{"formula": "gas-to-solid reaction forming one MoSi2(s) from MoCl4(g) and 4 SiH4(g), with 2 SiCl2(g) and 8 H2(g) as by-products", "xc": "CCSD(T) with measured sublimation enthalpies and rev-vdW-DF2's formation energy of the solid", "enthalpy change of the reaction at 298 K [eV]": -2.68}